[r2SCAN with semicore states] reduced-density amorphous InGaZnO4 (ρ = 4.75 g cm⁻³), Ga atom (bonded to 5 O at 1.85 to 2.03 Å), pristine structure from quench run 5 (remark: such values missed their lab check; a learned potential made the glass): quadrupole coupling C_Q of ⁷¹Ga = -13.4 MHz
[transition-state theory on rev-vdW-DF2//r2SCAN+rVV10] amorphous Al2O3 surface with an OH density of 7.2 nm⁻², trimethylindium adsorbed, cell footprint 1.11 nm² (remark: not checked against measurements; includes a surface proton's move; one patch of a glass that a learned potential made; the slab has a lower form): Arrhenius activation energy of molecular desorption (250 °C) = 0.91 eV, log10 of the rate constant of molecular desorption in s⁻¹ (150 °C) = 7.2, log10 of the rate constant of molecular desorption in s⁻¹ (250 °C) = 9.3, log10 of the rate constant of molecular desorption in s⁻¹ (350 °C) = 10.7, log10 of the rate constant of molecular desorption in s⁻¹ (450 °C) = 11.6
[r2SCAN meta-GGA] O2Zr (Pca2_1, orthorhombic), interstitial molybdenum atom (Mo(i)) (remark: this charge state isn't settled): distance from the Mo atom to its nearest neighbour, O (charge +6) = 1.84 Å, distance from the Mo atom to its nearest neighbour, O (charge +5) = 1.85 Å, distance from the Mo atom to its nearest neighbour, O (charge +4) = 1.93 Å, distance from the Mo atom to its nearest neighbour, O (charge +3) = 2.01 Å, distance from the Mo atom to its nearest neighbour, O (charge +2) = 2.04 Å, distance from the Mo atom to its nearest neighbour, O (charge +1) = 2.08 Å
[r2SCAN ΔSCF on r2SCAN+rVV10 geometries] dried a-SiO2 with strained, exposed Si atoms and 1.4 free OH groups per nm², surface Si atom (bonded to 3 O, and to F of the adsorbate; 1.5 Å below the adsorbate-free surface's top heavy atom) beside reacted HfF4 (split into F2Hf (on O) and 2 × F (on Si)), θ = 0.69 nm⁻² (remark: its lab check passed, but had no case like this; one small patch, and a learned potential made the glass; the surface is metastable, as it has a lower form; other products may be lower): core-level Si 2p3/2 binding energy (from the vacuum level of the adsorbate-free surface, calibrated to one measured line) = 109.45 eV, core-level Si 2p3/2 binding-energy shift (relative to the substrate's own line) = 0.64 eV, initial-state part of the Si 2p3/2 shift (relative to the substrate's own line) = 0.39 eV, final-state (screening) part of the Si 2p3/2 shift (relative to the substrate's own line) = 0.25 eV
[transition-state theory on optB88-vdW//r2SCAN+rVV10] clean (0001) surface of ruthenium, tetrakis(ethylmethylamido)hafnium adsorbed on a full inhibitor layer of butylphosphonic acid (bound by BuPO3H2 → PC4H10O3* + ½ H2; 5.7 per nm²), cell footprint 1.57 nm² (remark: not checked against measurements; the reference layer relaxed to a lower form; with estimated vibrations): log10 of the rate constant of molecular desorption in s⁻¹ (150 °C) = 9.4, log10 of the rate constant of molecular desorption in s⁻¹ (250 °C) = 11.5, log10 of the rate constant of molecular desorption in s⁻¹ (350 °C) = 12.9
[r2SCAN meta-GGA] amorphous oxide with a metal composition of In:Ga:Zn = 5:1:6, O atom (bonded to 1 In and 3 Zn; 3.18 Å from the defect) at interstitial H (charge -1; as H on metal; nearest metals Zn at 1.7 Å, Zn at 1.7 Å, Ga at 2.8 Å, Zn at 3.0 Å and In at 3.1 Å) (remark: not checked against measurements; a learned potential made the glass; usually not the lowest form at this charge; without the cell's charged background, about 0.2 eV higher per unit of positive charge; with the core hole its sign may differ): initial-state O 1s binding-energy shift (relative to its element's mean in the defect-free film) = 0.31 eV, initial-state O 1s binding-energy shift (relative to the same atom without the defect) = 0.21 eV
[r2SCAN meta-GGA] amorphous oxide with a metal composition of In:Ga:Zn = 2:1:3, O atom (bonded to 2 In, 1 Ga and 1 Zn at 1.89 to 2.36 Å), pristine structure from quench run 2 (remark: such values missed their lab check; a learned potential made the glass): quadrupole coupling C_Q of ¹⁷O = 2.74 MHz, field-gradient asymmetry η = 0.36
[r2SCAN meta-GGA] a-InGaO (In:Ga = 1:1), In atom (bonded to 5 O; to 6 O without the defect; 2.39 Å from the defect) at an O vacancy holding two H (charge +2; as one H on metal and a hydroxyl; the missing O was bonded to 1 In and 2 Ga; nearest metals Ga at 1.8 Å, Ga at 1.9 Å, In at 2.4 Å, Ga at 3.4 Å and In at 3.8 Å) (remark: not checked against measurements; a learned potential made the glass; without the cell's charged background, about 0.2 eV higher per unit of positive charge; with the core hole its sign may differ): initial-state In 1s binding-energy shift (relative to its element's mean in the defect-free film) = 0.14 eV, initial-state In 1s binding-energy shift (relative to the same atom without the defect) = 0.46 eV
[RPBE//rev-vdW-DF2] the reaction MoF2* + H* → MoF* + HF* on Mo(321) (remark: the path may rise further; only an estimate, as no saddle converged): activation barrier from the separately adsorbed reactants = 2.23 eV
[PBEsol ΔSCF on r2SCAN+rVV10 geometries] amorphous HfO2 with 6.7 OH per nm², surface O atom (bonded to 3 Hf; 3.9 Å below the adsorbate-free surface's top heavy atom) beside intact adsorbed HfCp(NMe2)3, coverage 0.84 per nm² (remark: its lab check passed, but had no case like this; one small patch, and a learned potential made the glass; at best metastable, as a reacted form is lower; a bond of the surface opens): core-level O 1s binding energy (from the vacuum level of the adsorbate-free surface, calibrated to one measured line) = 534.41 eV, core-level O 1s binding-energy shift (relative to the substrate's own line) = -0.10 eV
[B2GP-PLYP-D3(BJ)//ωB97X-D3(BJ)] gaseous Ti(NMe2), name: (dimethylamido)titanium (remark: not checked against measurements; a ground state's spin is unsure; an electronic state is unsure): adiabatic ionization energy = 5.89 eV
[transition-state theory with Eckart tunneling on ωB97M-V//ωB97X-D3(BJ)] gas-phase reaction Ru(C2H5)Cp(CO)2 + C6H5OH → Ru(OC6H5)(C2H5)(CO)2 + CpH, second reactant: a molecular model of a phenolic hydroxyl; surface modeled: an oxidised carbon mask, or a resist (remark: not checked against measurements; part of the path wasn't followed, so the barrier may be higher): log10 of the rate constant in cm³ molecule⁻¹ s⁻¹ (100 °C, high-pressure limit) = -33.5, log10 of the rate constant in cm³ molecule⁻¹ s⁻¹ (200 °C, high-pressure limit) = -29.8, log10 of the rate constant in cm³ molecule⁻¹ s⁻¹ (300 °C, high-pressure limit) = -27.4, log10 of the rate constant in cm³ molecule⁻¹ s⁻¹ (400 °C, high-pressure limit) = -25.7
[r2SCAN meta-GGA] PPd5Zn (P4/mmm, tetragonal) (remark: not checked against measurements): product ρλ of resistivity and mean free path (constant mean free path, along a) = 17.4 ×10⁻¹⁶ Ω m², product ρλ of resistivity and mean free path (constant mean free path, along c) = 12.2 ×10⁻¹⁶ Ω m², product ρλ of resistivity and mean free path (constant mean free path, averaged over directions) = 15.2 ×10⁻¹⁶ Ω m²
[r2SCAN+rVV10] scandium-doped wurtzite AlN (16.7% of cation sites), (0001) epitaxial film, -3% biaxial strain, alloy modeled by one Al40Sc8N48 SQS, polarization reversal of 48 formula units along the lowest path found without constraints (remark: not checked against measurements): switching barrier = 86.6 meV per formula unit
[PBEsol Born charges] Si(110) surface with all other sites capped by H, cell's unreacted Si-H bonds (8, held in place) around the step SiH2Cl2(g) → SiH2Cl* + Cl* (at two bonded surface atoms (bare Si and bare Si)), cell covering 1.3 square nanometres (remark: not checked against measurements; rough, from few k-points): summed infrared intensity of their stretches (before the step, field normal to the surface) = 60 km/mol
[HSE06 hybrid DFT] HfO4Si (I4_1/amd, tetragonal), missing hafnium atom (v(Hf)), charge -1, spin 1/2, about C1 symmetry, nucleus: Si with 4 O at 1.63 Å, 3.45 Å from the atom with the most spin (remark: this charge is never the stable one; the isotropic part lacks core polarization): principal ²⁹Si hyperfine value (smallest in size) = 0.33 MHz, principal ²⁹Si hyperfine value (middle in size) = 1.42 MHz, principal ²⁹Si hyperfine value (largest in size) = 1.50 MHz
[r2SCAN ΔSCF on r2SCAN+rVV10 geometries] O-covered Ir(111) (0.25 ML, fcc sites, 2×2), I atom (bonded to 3 Ir of the surface) of reacted SiH2I2 (split into HISi (on Ir and O), OH (with O from the slab, with no bond to the surface) and I (on Ir)), θ = 0.98 nm⁻² (remark: not checked against measurements; other products may be lower): core-level I 3d5/2 binding-energy shift (relative to I bonded to Si in gaseous SiH2I2, after adding the adsorbate-free surface's work function) = -1.57 eV, initial-state part of the I 3d5/2 shift (relative to I bonded to Si in gaseous SiH2I2, after adding the adsorbate-free surface's work function) = 1.75 eV, final-state (screening) part of the I 3d5/2 shift (relative to I bonded to Si in gaseous SiH2I2, after adding the adsorbate-free surface's work function) = -3.32 eV
[r2SCAN meta-GGA] B4C (Cm, monoclinic), interstitial fluorine atom (F(i)): Bader charge of the F atom (defect charge +1) = -0.92 e, Bader charge of the F atom (defect charge -1) = -0.89 e
[PBEsol on HSE06 geometries] 4H-CSi (P6_3mc, hexagonal), arsenic at the silicon position neighboring an interstitial nitrogen atom (As(Si)–N(i)), 4H polytype, charge +1, spin 1/2, on the quasi-cubic site of Si, about C1 symmetry, nucleus: Si with 1 N at 1.72 Å and 3 C at 1.84 to 1.91 Å, 2.52 Å from the atom with the most spin, mean of 2 alike: net spin on the atom (in its Voronoi cell) = 0.027 electrons
[r2SCAN-D4/SMD//B3LYP-D4] Ga-N bond oxidation in an aqueous medium with Br2 as the oxidizing agent (GaN represented by a GaCl2(H2O)-NH2 cluster), 3 further explicit waters, etchant at 1 mol/L (remark: this method missed its lab check; includes the metal's uptake of water; the metal may hold too few waters): Gibbs energy of the reactant complex relative to the separated reactants (25 °C) = 23.7 kJ/mol, Gibbs energy of the product complex relative to the separated reactants (25 °C) = 23.5 kJ/mol
[DFT (PBEsol)] a single Ru adatom on Cu(100) with Cr in a quarter of its top layer (remark: a lower site may have been missed; functionals disagree on its spin; the added element's arrangement is assumed): distance to the nearest Cr atom (at its lowest site) = 2.00 Å, height above the clean surface's outermost atom (at its lowest site) = 1.34 Å, Bader charge (at its lowest site) = -0.23 e, magnitude of its Hirshfeld spin moment (at its lowest site) = 0.31 μB
[PBEsol on r2SCAN geometries] excess Y atom in non-crystalline InGaZnO4, defect charge +3, ensemble average over cells (remark: not checked against measurements; a learned potential made the glass): barrier to migrate 10 Å from its lowest site = 3.36 eV
[binary-encounter-Bethe (BEB) theory on Hartree-Fock orbitals with an ωB97M-V threshold] gaseous GeHMeCl2, name: dichloro(methyl)germane (remark: not checked against measurements): peak total electron-impact ionization cross section = 12.3 Å², electron energy at the peak of the ionization cross section = 70 eV
[harmonic transition-state theory on r2SCAN+rVV10//rev-vdW-DF2] the reaction Si(CH3)2* → SiCH3* + CH3* on Ni(111) (remark: the same calculation in rev-vdW-DF2 missed its lab check on barriers): log10 of the forward rate constant in s⁻¹ (200 °C) = 6.8, log10 of the forward rate constant in s⁻¹ (300 °C) = 7.7, log10 of the forward rate constant in s⁻¹ (400 °C) = 8.4, log10 of the backward rate constant in s⁻¹ (300 °C, per site at unit coverages) = 6.2